DFT results

ωB97M-V//ωB97X-D3(BJ) gives the dissociation of GeH₃I into GeH₂I and H in the gas phase (remark: not checked against measurements) a dissociation energy at 0 K of 3.41 eV.

r²SCAN predicts that a complex of substitutional Al and C in an interstitial position in diamond cubic Si (charge 0, C2v symmetry, local vibrational mode: the highest of 3) has a mode kinetic energy fraction on the defect C of 0.83, a fraction of the mode's kinetic energy on a Si atom 1.81 Å from the defect's C atom (larger fraction of 2 such atoms) of 0.09, a mode KE fraction on one Si at 1.81 Å from defect C (lower of 2 values) of 0.09 and a vibration angle of the defect's C atom from a ⟨110⟩ direction of 0 degrees.

r²SCAN predicts that interstitial H in amorphous Ga-Zn oxide (Ga:Zn = 5:1) (charge -1, with H bonded to Ga at 1.60 Å, and 2.38 Å from the nearest O) (remark: a learned potential made the glass; this method's wavenumbers just missed their lab check) has a highest harmonic vibrational frequency of H of 1811 cm-1 and a Bader charge of H of -0.49 e.

CCSD(T)//ωB97X-D3(BJ) predicts that the gas-phase dissociative ionization e⁻ + VO(OiPr) → VO⁺ + OiPr + 2 e⁻ (remark: not checked against measurements; some of this molecule's thresholds have a large triples correction) has a thermodynamic threshold (T = 0 K) of 11.49 eV.